First-principles data

crystal; symmetry; system; theory; remark; result
gaseous Ru(CO)2(PF3); -; name: dicarbonyl(trifluorophosphine)ruthenium; ωB97X-D3(BJ); -; "centre-to-ligand Ru–C distance 1.915 Å; distance between Ru and P 2.090 Å; angle subtended at Ru by two C atoms 147 °; min ∠C-Ru-P 88 °; widest angle at ruthenium between Ru–C and Ru–P bonds 90 °"
GaAs; F-43m; Sn on As's site at the intrinsic stacking fault on (111), charge -1, relative to its site in the bulk on the polar fault's lower-energy side; HSE06 on r2SCAN geometries (VASP); "not checked against measurements; uncertain by about 0.005 eV from the potential step across the fault"; "site energy at 0.4 Å from the fault center toward the anion face (hexagonal stacking) -0.015 eV; site energy ΔE in a hexagonal (h) stacking environment, 2.9 Å from the centre of the planar defect towards the cation-terminated face -0.011 eV"